a-InGaZnO$_4$ (low density, 5.53 g/cc), Zn atom (bonded to 5 O; 3.75 Å from the defect) at an O vacancy (charge +2; the missing O was bonded to 2 In, 1 Ga and 1 Zn; nearest metals Ga at 2.2 Å, In at 2.3 Å, In at 2.6 Å, Zn at 3.7 Å and Zn at 3.7 Å) by r²SCAN (remark: not checked against measurements; a learned potential made the glass; includes a lasting rearrangement of the glass; without the cell's charged background, about 0.2 eV higher per unit of positive charge; with the core hole its sign may differ) => initial-state Zn 1s core-level shift (CLS) from the mean Zn binding energy in the defect-free film -0.85 eV, defect-induced initial-state shift in the Zn 1s binding energy of the same atom -0.30 eV